{"formula": "YSc2Ga2N5", "sg": "R-3m, rhombohedral", "xc": "HSE06", "computed band gap Eg [eV]": 2.06}
{"formula": "Cs2TiWCl6", "sg": "P-3m1, trigonal", "xc": "PET-MAD-S 1.6 (machine-learned potential)", "K0 [GPa]": 23}
{"formula": "Cd3Be3SSe5", "sg": "P3m1, trigonal", "case": "biaxially strained by -3% in the (0001) plane", "xc": "PET-MAD-S 1.6+D3(BJ) (machine-learned potential)", "E_strained − E_unstrained [meV atom⁻¹]": 13.63, "mean biaxial stress (tension positive) [GPa]": -3.515}
{"formula": "Si7C6Ge", "sg": "R3m, rhombohedral", "case": "at 4 GPa", "xc": "rev-vdW-DF2", "V/N [Å³/atom]": 11.7}